First-principles data

formula & space group & case & functional & result \\
\hline
h-ZrRuP & P$\bar{6}$2m & (11$\bar{2}$1) face & RPBE & RPBE adsorption energy of N -1.27 eV; RPBE adsorption energy of O -1.94 eV; RPBE adsorption energy difference E$_{ads}$(N) − E$_{ads}$(O) 0.67 eV \\
Ho3Ru2Pt & P-3m1 & (10-12) surface & RPBE & RPBE adsorption energy of N -1.44 eV \\
WMoC$_{2}$ & P$\bar{6}$m2 & (10$\bar{1}$0) face & RPBE & RPBE adsorption energy of N -1.12 eV \\
A15 Nb$_{3}$Ga & Pm$\bar{3}$n & (100) face & RPBE & RPBE adsorption energy of N -2.21 eV \\
BaLaGe & Pnma & (101) face & RPBE & RPBE adsorption energy of N -1.06 eV \\
La$_{3}$SnC & Pm$\bar{3}$m & (100) face & RPBE & RPBE adsorption energy of N -1.48 eV \\
Rh6SiAsP & P3m1 & (0001) surface & RPBE & RPBE adsorption energy of N 1.58 eV; RPBE adsorption energy of O 1.46 eV; RPBE adsorption energy difference E$_{ads}$(N) − E$_{ads}$(O) 0.12 eV \\
ZrBeSi & P6$_{3}$/mmc & (10$\bar{1}$2) face & RPBE & RPBE adsorption energy of N -1.88 eV \\
Fe$_{8}$Co$_{15}$B$_{6}$ & Fm$\bar{3}$m & (111) face & RPBE & RPBE adsorption energy of N -0.75 eV; RPBE adsorption energy of O -0.41 eV; RPBE adsorption energy difference E$_{ads}$(N) − E$_{ads}$(O) -0.34 eV \\
CoRh$_{3}$Ir$_{2}$P$_{3}$ & Imm2 & (100) face & RPBE & RPBE adsorption energy of N 0.19 eV; RPBE adsorption energy of O 0.55 eV; RPBE adsorption energy difference E$_{ads}$(N) − E$_{ads}$(O) -0.36 eV \\
Nb3GaN & Cmcm & (130) surface & RPBE & RPBE adsorption energy of N -1.40 eV \\
Ir$_{3}$B$_{2}$ & I4/mmm & (103) face & RPBE & RPBE adsorption energy of N -0.25 eV; RPBE adsorption energy of O -0.36 eV; RPBE adsorption energy difference E$_{ads}$(N) − E$_{ads}$(O) 0.11 eV \\